compound  symmetry  system  functional  length of lattice vector a [Å]  cell length c [Å]  D_calc [g cm⁻³]  average nearest-neighbor distance [Å]  minimum distance from Ni to its nearest neighbors [Å]  d_max from Ni to its first coordination shell [Å]
Co2NiSi6  I4/mmm  +2% biaxial strain in the (001) plane  DFT-PBEsol  3.841  15.64  4.968  2.309  2.336  2.336